| Compound | Space group | Functional | Remark | Result |
|---|---|---|---|---|
| YScAu4 | C2/m | r2SCAN meta-GGA | - | Debye temperature from elastic constants 233.7 K |
| MgYCuGa | F-43m | GGA-PBEsol | - | lowest Γ-point phonon frequency excluding acoustic modes (imaginary reported as negative) 103.0 cm⁻¹; λ_ep 0.365; electronic mean free path ℓ at 300 K 8.895 nm |
| Cu4TiSe4 | I-42m | GGA-PBEsol | - | lowest Γ-point phonon frequency excluding acoustic modes (imaginary reported as negative) 67.93 cm⁻¹; relative permittivity ε_r (electronic contribution, averaged over directions) 11.24; lattice thermal conductivity κ_⊥ (normal to c) at 300 K 4.078 W/m-K; n_avg (long-wavelength limit, mean over directions) 3.353 |
| Rb4SeS5 | Cm | TM | - | m_e* 0.60 mₑ |
| BaAg2SiSe2Te2 | C2 | HSE12s | doubtful | lowest Γ-point phonon frequency excluding acoustic modes (imaginary reported as negative) 20.08 cm⁻¹ |
| HfZr2AlC4 | Pmmm | HSE06 hybrid DFT | - | DOS near E_F (about ±0.2 eV) 0.339 states/eV per atom |
| YMn2Si2 | I4/mmm | WC | - | computed band gap E_g 0.00 eV |
| LiAgInCl3 | Imm2 | WC | doubtful: it includes the strain energy of another functional's geometry | E_mix (ref. Li2InCl3 and Ag2InCl3, both Immm) 9.853 meV per atom |
| Rb2Ag2TiSe4 | C222 | rVV10 | - | atomic volume 29.3 Å3/atom |
| Ru2CuPtO8 | Immm | GGA-PBEsol | - | lowest Γ-point phonon frequency excluding acoustic modes (imaginary reported as negative) 63.98 cm⁻¹ |
| Hg3SbI3 | Pm | GGA-PBEsol | doubtful: the gap is so narrow that the bands may be inverted | harmonic mean of the directional hole effective masses 0.059 mₑ |
| Y3Ga2InN6 | C2/m | r2SCAN meta-GGA | - | harmonic mean of the directional hole effective masses 0.579 mₑ |